Calculated properties

Within r²SCAN, Na3CrH7 [Cm] is found to have an electron band mass of 1.50 m₀.
Within r²SCAN, the 99Ru Mössbauer effect in monoclinic RuCoBiSrO$_{6}$ [No. 7] is found to have a chemical isomer shift of Ru relative to ruthenium metal of -0.03 mm/s, a Ru quadrupole coupling constant of 0.09 mm/s, an electric field gradient (EFG) V$_{zz}$ at ruthenium nuclei of 1.19 ×10²¹ V/m² and a ruthenium electric field gradient (EFG) asymmetry parameter of 0.92.
Within r²SCAN+rVV10, monoclinic CeCaBr$_{6}$ [No. 12] is found to have a m*$_{DOS}$ (electrons) of 41 m₀, a 300 K effective density of conduction-band states N$_{C}$ of 6.7e+21 cm⁻³, a splitting between the lowest and second-lowest conduction bands of 0.09 eV, a hole effective mass m$_{h}$* of 2.9 m₀, a hole effective mass parallel to the layers of 2.3 m₀ and a m$_{h}$* (DOS) of 4.4 m₀.
Mg5PdAg2 [Pbam] was studied in r²SCAN, where its DOS at E$_{F}$ equals 0.32 per eV per atom.
Ta4Co5As5 [I-4] was studied in r²SCAN, where its elastic shear modulus equals 89.7 GPa, its tensile modulus equals 230 GPa, its lateral contraction ratio ν equals 0.28, its calculated density equals 10.4 g/cm3, its bulk modulus (K) equals 176 GPa and its universal anisotropic index equals 0.02.
wulfenite (MoPbO$_{4}$) [No. 88] was studied in r²SCAN, where its electron effective mass in the ab plane equals 0.80 m₀ and its electron effective mass along c equals 18 m₀.
trigonal ThLiCsF$_{6}$ [No. 149] was studied in r²SCAN, where its energy above the hull (EAH) equals 140 meV atom⁻¹, its cohesive energy equals 5.25 eV per atom, its calculated density equals 4.31 g/cm3 and its E$_{form}$ (SOC) equals -3.757 eV per atom.
tetragonal AuCu$_{2}$Ca$_{5}$ [No. 140] was studied in r²SCAN, where its visible light transmittance of a 10 nm film equals 46 %, its width of the energy range where the principal components of Re ε differ in sign equals 0.00 eV and its mean imaginary dielectric constant ε₂ due to interband transitions at wavelengths of 800 to 2500 nm equals 37.
Within r²SCAN+rVV10 shifted to the HSE06 gap, SnBaK₂Te₄ [I4̄2m] is found to have a long-wavelength refractive index of 2.55, a high-frequency relative permittivity of 6.52, a n(589 nm) of 2.99, a birefringence in the long-wavelength limit of 0.045, a birefringence at 589 nm of 0.025 and an E$_{onset}$ (direct absorption, α = 1/μm) of 2.28 eV.
Within r²SCAN, Gd6UO12 [R-3] is found to have a hole eff. mass (ab plane) of 3.8 m₀ and a m$_{h}$* along c of 16 m₀.
orthorhombic LiSb$_{3}$O$_{4}$Br$_{2}$ [No. 38] was studied in r²SCAN, where its energy above the hull (EAH) equals 20 meV atom⁻¹, its cohesive energy equals 3.71 eV per atom, its calculated density equals 5.61 g/cm3 and its E$_{form}$ (SOC) equals -1.370 eV per atom.
Within r²SCAN, CaAlAsO [P63mc] is found to have a bulk modulus K of 74 GPa.
SnHfTe₃ [Pnma] was studied in r²SCAN + spin-orbit coupling, where its electronic band gap at the r2SCAN+SOC level equals 0.27 eV.
trigonal Zn$_{8}$Mg$_{3}$Ca [No. 156] was studied in r²SCAN, where its V/N equals 16.9 Å^3/atom.
Within r²SCAN, tetragonal PdNi$_{2}$Mg$_{3}$ [No. 123] is found to have an ε″ (interband, 0.5 eV) of 58, an ε″ (interband, 0.75 eV) of 31, an ε″ (interband, 1 eV) of 23, an ε″ (interband, 1.25 eV) of 19, an ε″ (interband, 1.5 eV) of 15 and an ε″ (interband, 2 eV) of 10.
SnAs4Se7 [P-3m1] was studied in r²SCAN + spin-orbit coupling, where its SOC-induced valence-band spin splitting equals 0.00 meV, its valence-band spin-splitting constant equals 0.00 eV Å, its conduction-band spin splitting equals 0.00 meV and its CB spin-splitting coefficient α equals 0.00 eV Å.